TlBrF<sub>4</sub> [P2<sub>1</sub>/c] was studied in r2SCAN+rVV10, where its field gradient Vzz at Br equals 167.00 10²¹ V/m², its asymmetry η of the gradient at Br equals 0.01, its quadrupole resonance frequency of ⁷⁹Br equals 623.29 MHz and its quadrupole coupling of ⁷⁹Br equals 1246.57 MHz.

Within r2SCAN, of the electrons alone, at long wavelengths, PbGeBr<sub>2</sub>Cl<sub>2</sub> [Pm] is found to have a refractive index of 2.113 and a birefringence of 0.179.

Within DFT (r2SCAN), dolomite-type MgSnB<sub>2</sub>O<sub>6</sub> is found to have an electronic permittivity by r2SCAN of 3.17.

CrAlO<sub>3</sub> [R-3] (transition: Néel) was studied in r2SCAN linear response, where its Curie-Weiss temperature by linear response equals -431 K, its magnon bandwidth by linear response equals 77 meV and its magnon speed by linear response equals 23.1 km/s.